Relaxed structures from a DFT study of Pt on Ge's site at the 90° Shockley partial in Ge (Fd-3m)

They can include metastable forms and reference structures, such as a clean host or a free molecule. Learned potentials proposed many of the starting structures, and made any amorphous part.

The defect in the dipole's cell (Ge575Pt, charge +2), relaxed in r2SCAN:
576
Lattice="19.6782 -19.7375 0.0104 21.9969 19.7375 -0.0297 0 0 16.0607" pbc="T T T"
Ge 20.5 -16.855 0.03
Ge 22.785 -16.024 0.021
Ge 15.728 -13.56 0.022
Ge 22.686 -13.563 0.01
Ge 18.047 -12.737 0.018
Ge 24.967 -12.704 0.002
Ge 11.011 -10.297 0.022
Ge 18.013 -10.268 0.01
Ge 20.334 -9.453 0.001
Ge 20.363 -6.987 -0.002
Ge 15.728 -6.156 -0.001
Ge 8.614 -6.148 0.015
Ge 8.528 -3.671 0.005
Ge 15.833 -3.686 -0.002
Ge 36.263 -3.727 0.038
Ge 3.827 -2.883 0.034
Ge 18.533 -0.421 0
Ge 7.676 2.917 -0.002
Ge 21.166 2.873 -0.011
Ge 35.515 2.855 0.024
Ge 14.364 3.022 0.01
Ge 30.678 3.53 0.045
Ge 37.828 3.71 0.009
Ge 16.665 3.773 -0.006
Ge 30.675 6.05 0.025
Ge 16.723 6.213 -0.001
Ge 23.622 6.161 -0.009
Ge 33.008 6.935 0.003
Ge 19.03 7.013 -0.008
Ge 25.965 6.963 -0.008
Ge 25.991 9.436 -0.002
Ge 19.046 9.465 0.003
Ge 28.325 10.248 0.013
Ge 14.445 10.28 0.011
Ge 21.352 10.283 -0.005
Ge 14.406 12.723 0.042
Ge 21.31 12.746 0.003
Ge 28.294 12.73 0.003
Ge 16.689 13.559 0.018
Ge 23.62 13.56 -0.001
Ge 23.515 16.025 0.005
Ge 18.856 16.854 0.023
Ge 31.748 -2.814 0.09
Ge 3.49 -0.416 0.097
Ge 38.192 -0.424 0.063
Ge 1.125 0.413 0.057
Ge 7.953 0.447 0.08
Ge 35.822 0.39 0.078
Ge 13.93 0.644 0.269
Pt 31.162 -0.462 0.47
Ge 11.609 0.649 1.304
Ge 29.05 -0.647 1.803
Ge 11.047 3.002 1.839
Ge 12.197 -6.085 1.946
Ge 12.232 -3.58 1.877
Ge 24.378 0.397 1.9
Ge 8.717 7.069 1.931
Ge 17.041 -16.842 2.044
Ge 19.339 -16.015 2.037
Ge 19.227 -13.555 2.025
Ge 26.122 -13.526 1.996
Ge 14.536 -12.756 2.033
Ge 21.53 -12.738 2.015
Ge 14.514 -10.27 2.017
Ge 21.489 -10.279 2.008
Ge 28.372 -10.244 1.97
Ge 23.79 -9.456 2.002
Ge 30.688 -9.487 1.988
Ge 9.843 -9.44 2.031
Ge 16.848 -9.447 2.021
Ge 30.665 -7.065 1.987
Ge 16.876 -6.97 2.02
Ge 23.811 -7.007 1.996
Ge 9.844 -6.93 2.018
Ge 19.219 -6.162 2.008
Ge 26.116 -6.209 1.982
Ge 32.923 -6.179 2.041
Ge 26.185 -3.768 1.976
Ge 5.032 -3.693 2.045
Ge 19.329 -3.693 2.01
Ge 28.483 -3.015 1.986
Ge 21.678 -2.872 1.989
Ge 7.355 -2.831 2.05
Ge 14.676 -2.815 1.982
Ge 21.995 -0.417 1.972
Ge 17.495 0.427 2.027
Ge 39.359 0.43 2.026
Ge 4.265 2.886 2.023
Ge 17.725 2.887 2.005
Ge 24.685 2.853 1.974
Ge 27.084 3.627 1.961
Ge 34.276 3.63 2.031
Ge 20.048 3.707 1.996
Ge 6.513 3.767 1.982
Ge 13.277 3.901 1.99
Ge 27.146 6.112 1.984
Ge 34.203 6.119 2.015
Ge 20.152 6.168 2
Ge 13.3 6.307 2.002
Ge 29.509 6.9 2.033
Ge 22.473 6.991 1.995
Ge 15.606 7.051 2.003
Ge 29.518 9.411 2.017
Ge 15.602 9.485 2.014
Ge 22.504 9.457 2.004
Ge 17.899 10.295 2.007
Ge 24.827 10.272 2.002
Ge 17.852 12.744 2.015
Ge 24.797 12.743 2.009
Ge 20.146 13.564 2.011
Ge 27.118 13.573 2.01
Ge 20.034 16.02 2.014
Ge 22.323 16.848 2.01
Ge 22.007 19.314 2.021
Ge 32.862 -3.712 2.091
Ge 35.129 -2.899 2.06
Ge 34.671 -0.467 2.112
Ge 15.181 -0.383 2.08
Ge 4.667 0.431 2.102
Ge 31.923 2.731 2.077
Ge 7.082 -0.359 2.204
Ge 32.199 0.242 2.503
Ge 11.741 -0.357 3.607
Ge 27.874 0.326 3.773
Ge 11.128 -2.766 3.911
Ge 25.489 -0.435 3.894
Ge 9.893 3.854 3.861
Ge 9.873 6.279 3.916
Ge 20.508 -16.848 4.047
Ge 22.792 -16.014 4.04
Ge 15.746 -13.552 4.039
Ge 22.685 -13.559 4.025
Ge 18.062 -12.733 4.034
Ge 24.975 -12.733 4.014
Ge 11.01 -10.296 4.038
Ge 18.025 -10.266 4.025
Ge 24.932 -10.286 4.008
Ge 20.344 -9.451 4.016
Ge 27.227 -9.471 3.988
Ge 13.337 -9.422 4.016
Ge 20.375 -6.986 4.011
Ge 27.226 -7.044 3.994
Ge 13.349 -6.919 3.99
Ge 29.537 -6.313 4.002
Ge 22.694 -6.162 4.001
Ge 8.683 -6.06 4.036
Ge 15.711 -6.126 4.025
Ge 29.55 -3.913 3.991
Ge 22.805 -3.698 3.995
Ge 36.294 -3.732 4.049
Ge 15.787 -3.644 4.03
Ge 8.668 -3.537 4.029
Ge 3.799 -2.89 4.043
Ge 18.181 -2.858 4.017
Ge 25.129 -2.883 3.975
Ge 38.268 -0.417 4.028
Ge 1.14 0.422 4.039
Ge 20.886 0.416 4.008
Ge 35.922 0.424 4.016
Ge 28.239 2.775 3.975
Ge 14.297 2.911 3.974
Ge 21.179 2.875 3.999
Ge 35.541 2.877 4.037
Ge 7.624 3.017 4.016
Ge 16.608 3.719 4.005
Ge 23.532 3.691 3.979
Ge 37.85 3.722 4.024
Ge 16.699 6.177 4.008
Ge 23.634 6.163 3.995
Ge 33.012 6.935 4.026
Ge 19.011 6.99 4.003
Ge 25.98 6.967 3.987
Ge 12.162 7.077 4.005
Ge 19.035 9.447 4.008
Ge 12.148 9.497 4.008
Ge 26.01 9.451 4.002
Ge 14.448 10.296 4.011
Ge 21.342 10.272 4.01
Ge 28.347 10.284 4.012
Ge 14.415 12.737 4.029
Ge 21.302 12.734 4.016
Ge 28.34 12.784 4.011
Ge 16.703 13.557 4.022
Ge 23.609 13.552 4.014
Ge 23.497 16.014 4.015
Ge 18.884 16.856 4.022
Ge 3.469 -0.423 4.052
Ge 18.51 -0.403 4.073
Ge 14.036 0.448 4.058
Ge 30.69 3.496 4.094
Ge 30.681 6.029 4.053
Ge 31.777 -3.005 4.177
Ge 8.046 0.627 4.306
Ge 31.349 -0.644 4.743
Ge 10.358 0.636 5.345
Ge 28.981 -0.626 5.703
Ge 24.394 0.406 5.927
Ge 10.926 2.979 5.869
Ge 19.228 -13.557 6.046
Ge 26.12 -13.512 6.037
Ge 14.559 -12.732 6.043
Ge 21.532 -12.738 6.036
Ge 14.526 -10.255 6.023
Ge 21.491 -10.276 6.028
Ge 28.381 -10.261 5.991
Ge 23.795 -9.453 6.014
Ge 30.683 -9.463 6.026
Ge 9.839 -9.443 6.044
Ge 16.858 -9.441 6.029
Ge 16.887 -6.971 6.021
Ge 23.816 -6.999 6.012
Ge 30.677 -7.043 6.03
Ge 9.842 -6.939 6.041
Ge 19.227 -6.162 6.015
Ge 26.123 -6.195 5.998
Ge 12.189 -6.089 6.013
Ge 26.195 -3.751 5.991
Ge 5.013 -3.715 6.04
Ge 19.341 -3.697 6.011
Ge 12.217 -3.586 5.986
Ge 28.504 -3.004 5.974
Ge 21.688 -2.869 5.999
Ge 7.316 -2.825 6.027
Ge 22.034 -0.417 5.987
Ge 39.399 0.427 6.032
Ge 4.268 2.898 6.039
Ge 17.711 2.883 6.016
Ge 24.672 2.864 5.986
Ge 13.236 3.745 5.99
Ge 20.044 3.7 6.001
Ge 27.053 3.651 5.965
Ge 6.523 3.788 6.046
Ge 27.133 6.129 5.995
Ge 13.268 6.191 5.997
Ge 20.149 6.166 6.01
Ge 34.238 6.152 6.033
Ge 29.488 6.931 6.026
Ge 8.732 7.043 5.951
Ge 15.57 7.011 6.009
Ge 22.475 6.98 6.003
Ge 22.502 9.448 6.014
Ge 29.508 9.429 6.019
Ge 15.583 9.46 6.019
Ge 17.891 10.263 6.013
Ge 24.827 10.259 6.011
Ge 17.855 12.711 6.017
Ge 24.79 12.73 6.017
Ge 20.145 13.558 6.023
Ge 27.11 13.553 6.018
Ge 20.044 16.018 6.03
Ge 22.335 16.849 6.028
Ge 22.063 19.323 6.034
Ge 17.036 -16.848 6.069
Ge 19.337 -16.02 6.059
Ge 32.975 -6.254 6.077
Ge 32.95 -3.835 6.13
Ge 35.17 -2.902 6.057
Ge 14.63 -2.812 6.062
Ge 6.799 -0.385 6.138
Ge 34.959 -0.428 6.058
Ge 4.494 0.427 6.088
Ge 17.325 0.435 6.08
Ge 32.02 2.779 6.14
Ge 34.331 3.68 6.059
Ge 14.899 -0.344 6.196
Ge 32.678 0.38 6.484
Ge 10.224 -0.392 7.626
Ge 27.95 0.344 7.791
Ge 10.849 -2.804 7.92
Ge 25.53 -0.43 7.915
Ge 9.893 3.837 7.91
Ge 22.693 -13.556 8.045
Ge 24.974 -12.695 8.035
Ge 18.017 -10.264 8.043
Ge 24.943 -10.248 8.026
Ge 13.342 -9.451 8.031
Ge 20.338 -9.448 8.034
Ge 27.245 -9.433 7.996
Ge 13.374 -6.963 8.004
Ge 20.368 -6.981 8.029
Ge 27.264 -6.991 8.007
Ge 15.726 -6.156 8.029
Ge 22.691 -6.161 8.017
Ge 29.572 -6.191 8.026
Ge 8.611 -6.147 8.046
Ge 36.315 -3.787 8.036
Ge 8.524 -3.671 8.037
Ge 15.831 -3.685 8.027
Ge 22.804 -3.695 8.012
Ge 29.609 -3.744 8.028
Ge 18.202 -2.872 8.016
Ge 25.136 -2.875 7.994
Ge 18.541 -0.419 8.016
Ge 20.884 0.417 7.977
Ge 36.052 0.386 8.05
Ge 28.223 2.807 7.961
Ge 7.674 2.915 8.029
Ge 21.17 2.875 8.01
Ge 14.365 3.022 8.038
Ge 30.631 3.587 8.049
Ge 23.522 3.691 7.996
Ge 16.665 3.779 8.02
Ge 30.658 6.085 8.035
Ge 16.72 6.222 8.023
Ge 23.624 6.158 8.013
Ge 9.865 6.259 7.96
Ge 33.002 6.94 8.032
Ge 12.165 7.034 8
Ge 19.03 7.014 8.019
Ge 25.969 6.956 8.008
Ge 25.99 9.431 8.021
Ge 12.157 9.454 8.004
Ge 19.044 9.467 8.029
Ge 28.324 10.241 8.034
Ge 14.457 10.257 8.04
Ge 21.353 10.28 8.024
Ge 21.309 12.742 8.033
Ge 28.292 12.726 8.03
Ge 16.717 13.515 8.026
Ge 23.62 13.557 8.03
Ge 23.514 16.022 8.038
Ge 18.892 16.838 8.041
Ge 20.509 -16.852 8.07
Ge 22.792 -16.019 8.057
Ge 15.735 -13.558 8.058
Ge 18.053 -12.733 8.053
Ge 11.008 -10.294 8.054
Ge 3.826 -2.885 8.067
Ge 3.497 -0.418 8.141
Ge 38.35 -0.429 8.054
Ge 1.139 0.415 8.112
Ge 7.945 0.445 8.114
Ge 35.533 2.826 8.071
Ge 37.834 3.713 8.054
Ge 14.43 12.687 8.073
Ge 31.918 -2.979 8.167
Ge 13.931 0.644 8.297
Ge 32.506 -0.65 8.728
Ge 11.61 0.648 9.333
Ge 12.232 -3.579 9.907
Ge 34.777 -0.634 9.854
Ge 28.787 -0.451 9.926
Ge 24.337 0.406 9.924
Ge 11.048 3 9.869
Ge 26.121 -13.529 10.027
Ge 21.531 -12.735 10.048
Ge 14.497 -10.297 10.047
Ge 21.493 -10.273 10.039
Ge 28.371 -10.253 10
Ge 30.686 -9.5 10.016
Ge 23.797 -9.442 10.033
Ge 30.674 -7.083 10.018
Ge 16.868 -6.981 10.049
Ge 23.824 -6.986 10.026
Ge 9.842 -6.929 10.049
Ge 19.21 -6.168 10.036
Ge 26.133 -6.172 10.012
Ge 12.195 -6.084 9.977
Ge 19.32 -3.697 10.036
Ge 26.225 -3.716 10.007
Ge 21.667 -2.872 10.013
Ge 28.536 -2.915 10.036
Ge 14.677 -2.813 10.012
Ge 21.97 -0.415 9.993
Ge 17.505 0.43 10.049
Ge 17.729 2.892 10.032
Ge 24.667 2.859 10.001
Ge 27.059 3.641 9.992
Ge 20.055 3.707 10.024
Ge 6.513 3.763 10.015
Ge 13.279 3.897 10.02
Ge 27.136 6.122 10.014
Ge 34.158 6.052 10.036
Ge 20.153 6.171 10.03
Ge 13.303 6.301 10.031
Ge 15.61 7.047 10.038
Ge 22.478 6.987 10.024
Ge 8.716 7.062 9.961
Ge 29.512 9.416 10.046
Ge 22.503 9.454 10.035
Ge 17.903 10.288 10.041
Ge 24.829 10.265 10.032
Ge 24.794 12.738 10.041
Ge 20.148 13.558 10.046
Ge 27.117 13.566 10.042
Ge 22.323 16.844 10.047
Ge 17.041 -16.855 10.083
Ge 19.338 -16.018 10.075
Ge 19.227 -13.557 10.058
Ge 14.5 -12.794 10.061
Ge 16.833 -9.463 10.051
Ge 9.838 -9.44 10.062
Ge 32.963 -6.29 10.114
Ge 5.028 -3.698 10.08
Ge 35.211 -3.025 10.067
Ge 7.351 -2.833 10.083
Ge 15.188 -0.382 10.106
Ge 4.662 0.428 10.148
Ge 39.352 0.416 10.094
Ge 31.706 2.771 10.128
Ge 4.265 2.884 10.058
Ge 34.17 3.531 10.053
Ge 29.498 6.909 10.063
Ge 15.606 9.479 10.054
Ge 17.856 12.733 10.052
Ge 20.037 16.013 10.052
Ge 22.004 19.31 10.077
Ge 32.947 -3.875 10.162
Ge 7.077 -0.361 10.242
Ge 31.068 0.371 10.367
Ge 11.748 -0.357 11.636
Ge 11.13 -2.765 11.941
Ge 27.645 0.377 11.904
Ge 9.894 3.849 11.89
Ge 9.873 6.273 11.945
Ge 24.972 -12.736 12.044
Ge 24.928 -10.289 12.036
Ge 20.331 -9.463 12.044
Ge 27.222 -9.475 12.013
Ge 13.329 -9.432 12.045
Ge 20.363 -6.997 12.039
Ge 27.218 -7.047 12.017
Ge 13.346 -6.926 12.019
Ge 29.527 -6.319 12.014
Ge 22.68 -6.17 12.028
Ge 29.552 -3.916 12.016
Ge 22.784 -3.708 12.018
Ge 18.178 -2.859 12.046
Ge 25.1 -2.887 12
Ge 25.338 -0.429 11.97
Ge 38.124 -0.437 12.039
Ge 35.695 0.34 11.987
Ge 20.881 0.417 12.044
Ge 28.165 2.803 12.038
Ge 35.472 2.816 12.042
Ge 14.302 2.911 12.005
Ge 21.179 2.875 12.033
Ge 7.627 3.014 12.047
Ge 16.613 3.717 12.037
Ge 23.532 3.691 12.02
Ge 37.796 3.68 12.042
Ge 16.703 6.175 12.043
Ge 23.634 6.162 12.03
Ge 19.013 6.992 12.039
Ge 25.982 6.965 12.028
Ge 12.164 7.065 12.033
Ge 26.009 9.449 12.037
Ge 12.151 9.482 12.034
Ge 19.033 9.451 12.05
Ge 21.342 10.271 12.045
Ge 28.348 10.28 12.049
Ge 28.341 12.78 12.044
Ge 23.606 13.549 12.049
Ge 20.506 -16.855 12.082
Ge 22.789 -16.018 12.072
Ge 15.716 -13.588 12.064
Ge 22.682 -13.563 12.056
Ge 18.037 -12.755 12.061
Ge 11.004 -10.308 12.065
Ge 18.01 -10.285 12.053
Ge 8.683 -6.061 12.068
Ge 15.707 -6.131 12.054
Ge 36.308 -3.766 12.107
Ge 15.785 -3.647 12.059
Ge 8.669 -3.538 12.061
Ge 31.776 -3.006 12.15
Ge 3.794 -2.894 12.08
Ge 3.454 -0.428 12.099
Ge 18.508 -0.403 12.104
Ge 1.116 0.414 12.098
Ge 14.045 0.448 12.087
Ge 30.647 6.062 12.108
Ge 32.993 6.918 12.05
Ge 14.456 10.266 12.071
Ge 14.426 12.695 12.111
Ge 21.298 12.734 12.056
Ge 16.705 13.531 12.071
Ge 23.49 16.012 12.054
Ge 18.878 16.851 12.061
Ge 30.604 3.553 12.174
Ge 8.052 0.625 12.338
Ge 31.211 -0.65 12.61
Ge 10.365 0.636 13.374
Ge 28.906 -0.667 13.687
Ge 10.928 2.98 13.9
Ge 14.513 -10.276 14.049
Ge 28.377 -10.265 14.016
Ge 23.782 -9.467 14.041
Ge 30.682 -9.476 14.044
Ge 30.667 -7.058 14.042
Ge 16.879 -6.982 14.05
Ge 23.797 -7.016 14.037
Ge 19.219 -6.17 14.045
Ge 26.099 -6.215 14.019
Ge 12.19 -6.091 14.042
Ge 26.151 -3.778 14.008
Ge 19.333 -3.704 14.042
Ge 12.22 -3.588 14.016
Ge 28.447 -3.041 13.982
Ge 21.678 -2.876 14.031
Ge 21.996 -0.422 14.046
Ge 24.334 0.413 14.016
Ge 24.66 2.868 14.041
Ge 13.239 3.744 14.022
Ge 20.046 3.698 14.037
Ge 27.042 3.66 14.049
Ge 27.128 6.135 14.049
Ge 13.269 6.191 14.03
Ge 20.15 6.165 14.045
Ge 8.731 7.04 13.978
Ge 22.477 6.98 14.039
Ge 22.503 9.448 14.049
Ge 24.828 10.259 14.046
Ge 17.006 -16.863 14.086
Ge 19.314 -16.035 14.082
Ge 19.213 -13.571 14.071
Ge 26.119 -13.515 14.065
Ge 14.532 -12.761 14.068
Ge 21.518 -12.75 14.063
Ge 21.479 -10.289 14.055
Ge 16.846 -9.455 14.056
Ge 9.839 -9.448 14.074
Ge 9.843 -6.942 14.07
Ge 32.941 -6.214 14.119
Ge 5.015 -3.715 14.072
Ge 35.128 -2.915 14.089
Ge 7.319 -2.826 14.058
Ge 14.632 -2.812 14.093
Ge 34.766 -0.468 14.115
Ge 4.502 0.427 14.117
Ge 17.328 0.433 14.116
Ge 39.259 0.401 14.069
Ge 4.27 2.897 14.068
Ge 17.713 2.881 14.05
Ge 34.272 3.624 14.07
Ge 6.524 3.786 14.075
Ge 34.205 6.112 14.055
Ge 29.483 6.937 14.091
Ge 15.574 7.001 14.051
Ge 15.587 9.446 14.071
Ge 29.506 9.432 14.066
Ge 17.887 10.271 14.061
Ge 17.846 12.723 14.077
Ge 24.791 12.73 14.05
Ge 20.135 13.565 14.063
Ge 27.111 13.553 14.051
Ge 20.029 16.028 14.075
Ge 22.32 16.85 14.067
Ge 21.977 19.316 14.073
Ge 32.874 -3.768 14.173
Ge 6.805 -0.386 14.168
Ge 14.901 -0.345 14.228
Ge 31.956 2.689 14.154
Ge 32.42 0.203 14.516
Ge 10.23 -0.391 15.654
Ge 28.011 0.284 15.837
Ge 10.852 -2.805 15.949
Ge 9.894 3.841 15.94
Ge 27.234 -9.452 16.022
Ge 13.376 -6.964 16.033
Ge 27.237 -7.017 16.028
Ge 29.548 -6.251 16.036
Ge 22.686 -6.169 16.047
Ge 29.54 -3.824 16.022
Ge 22.794 -3.703 16.043
Ge 25.124 -2.891 16.023
Ge 25.549 -0.45 15.953
Ge 20.871 0.417 16.034
Ge 28.258 2.765 16.012
Ge 23.516 3.695 16.044
Ge 9.864 6.264 15.99
Ge 12.165 7.04 16.03
Ge 12.152 9.463 16.034
Ge 24.932 -10.262 16.053
Ge 13.346 -9.452 16.059
Ge 18.204 -2.875 16.051
